1. Fe (Im3̄m, #229), stretched along [110], otherwise unconstrained: PBEsol total magnetic moment of the 1-atom cell at a tensile strain of 0% 2.1 Bohr magnetons, total magnetic moment of the 1-atom cell at a tensile strain of 1% 2.11 Bohr magnetons, total magnetic moment of the 1-atom cell at a tensile strain of 2.5% 2.12 Bohr magnetons, total magnetic moment of the 1-atom cell at a tensile strain of 5% 2.16 Bohr magnetons, total magnetic moment of the 1-atom cell at a tensile strain of 7.5% 2.2 Bohr magnetons, total magnetic moment of the 1-atom cell at a tensile strain of 10% 2.23 Bohr magnetons